## RhPtGe (space group F-43m), (110) surface, 6.1 Å film
MS-PBEl results
work function: 5.0 eV

## ordered TaPtAl$_{0.25}$In$_{0.75}$ (space group No. 215)
DFT (LDA) results
remark: doubtful: it includes the strain energy of another functional's geometry
energy of formation: -0.5 eV/atom